crystal & system & functional & remark & FS segregation energy with the solute staying at the site exposed by cleavage, substitutional site in bulk Ru as zero (negative = bound) [eV] \\
\hline
Ga impurity at the Σ7 (21-30)[0001] symmetric tilt grain boundary in hexagonal close-packed Ru & solute concentration at the boundary of 1 atom/0.61 nm² & r²SCAN & not checked against measurements; the host has moments that may be an artifact & -1.76 \\